## α-quartz SiO2(0001) with 9.7 geminal silanols per nm², C atom (in C11H25HfN3; bonded to 3 H and N; 3.5 Å above the adsorbate-free surface's top heavy atom) of reacted HfCp(NMe2)3 (turned into C11H25HfN3 (with H2 from the slab, on O)), coverage 0.70 per nm²
HSE06 ΔSCF on r2SCAN+rVV10 geometries results
remark: not checked against measurements; other products may be lower
core-level C 1s binding-energy shift (relative to C bonded to 3 H and N in gaseous HfCp(NMe2)3): 1.67 eV